First-principles data

## LaAgSeTe (P2$_{1}$/c)
DFT (PBE) results
crystallographic density D$_{x}$: 6.932 g/cm³
nearest-neighbor distance averaged over all atoms: 2.784 Å
a: 6.827 Å
b-axis lattice constant: 8.019 Å
c lattice constant: 7.965 Å
β angle of the conventional unit cell: 94.94 deg

## Ag$_{3}$In$_{3}$N$_{2}$Bi$_{2}$ (P4mm)
DFT (PBEsol) results
crystallographic density D$_{x}$: 9.001 g/cm³
nearest-neighbor distance averaged over all atoms: 2.406 Å
a: 4.402 Å
c lattice constant: 10.61 Å
mean distance d$_{avg}$ of the 2 nearest atoms from the Ag site: 2.240 Å